Computed values

Compound, Case, Method, Remark, Initial-state O 1s core-level shift (CLS) from the mean O binding energy in the defect-free film [eV], Defect-induced initial-state shift in the O 1s binding energy of the same atom [eV]
amorphous In-Zn mixed oxide with a molar In-to-Zn ratio of 1:1, "O atom (neighbours Zn at 1.95 Å (which has 4 O), In at 2.09 Å (5 O), In at 2.16 Å (6 O), In at 2.23 Å (5 O); 2.56 Å from the defect) at an O vacancy holding one H (charge +1; as H on metal; the missing O was bonded to 3 In and 1 Zn; nearest metals Zn at 1.8 Å, In at 2.2 Å, In at 2.3 Å, In at 2.8 Å and In at 2.9 Å)", r2SCAN, "not checked against measurements; a learned potential made the glass; without the cell's charged background, about 0.2 eV higher per unit of positive charge; with the core hole its sign may differ", 0.10, 0.31